Computed values

[DD-PBE0 on HSE06 geometries] monoclinic HfO2 [P21/c], Sr on Hf's site next to interstitial Li, charge 0, spin 1/2, about C1 symmetry, nucleus: Hf with 7 O at 2.02 to 2.21 Å, 2.2 Å from the atom with the most spin (remark: this charge is never the stable one): Voronoi spin population of the atom = -0.004 electrons
[DD-PBE0 on HSE06 geometries] 4H-SiC [P63mc], Pt on Si's site, 4H polytype, charge +1, spin 1/2, on the hexagonal site of Si, about Cs symmetry, nucleus: Pt with 4 C at 2.01 to 2.07 Å, part of the defect and with the most spin: Voronoi spin population of the atom = 0.296 electrons
[r2SCAN on HSE06 geometries] diamond cubic Si [Fd-3m], Zn on Si's site next to interstitial Co, charge 0, spin 1/2, about Cs symmetry, nucleus: Si with 4 Si at 2.36 to 2.39 Å and 1 Co at 2.81 Å, 2.81 Å from the atom with the most spin, mean of 2 alike (remark: the ground state is unsure; may be spin-contaminated): Voronoi spin population of the atom = -0.008 electrons
[DD-PBE0 on HSE06 geometries] HfZrO₄ [Pc], Zr vacancy paired with a W atom occupying a Hf lattice site, polar orthorhombic phase, Hf and Zr in alternate (001) planes, charge -3, spin 1/2, about C1 symmetry, nucleus: W with 7 O at 1.77 to 2.50 Å, part of the defect and with the most spin: Voronoi spin population of the atom = 0.757 electrons